DFT results

compound; space group; theory; bulk modulus K [GPa]
silver scandium tungsten oxide (AgScW2O8); C2/c; r2SCAN meta-GGA; 128
calcium manganese titanium oxide (Ca2MnTiO6); P21/c; r2SCAN+U; 194